DFT results

GGA-PBEsol predicts that O diffusion along the (11-24)[1-100] symmetric tilt grain boundary in hcp Ru (remark: the same calculation in r2SCAN missed its lab check) has a segregation energy relative to the most stable site in bulk Ru (negative = favourable) of -2.09 eV.